Simulation summary

Formula & Symmetry & Case & Functional & Remark & Result \\
\hline
Rb2KCu3AsP & R3m & - & HSE06 & - & computed band-gap energy 2.11 eV \\
LiSnBr3 & - & neutral Li vacancy in a sheet, periodic cell with 20 atoms & PBEsol & doubtful & work function φ 5.96 eV \\
CaTe3O8 & C2/c & P substituting for O (site 2 of 4), 1 in 16 & LDA & - & total magnetization of the cell 0.993 μ_B; maximum local spin moment 0.287 μ_B \\
Zr5Mo(101) & P4/mmm & 6.4 Å thin film & r2SCAN+SOC & - & density of states N(E) averaged over approximately E_F ± 0.2 eV 1.194 states/eV per atom \\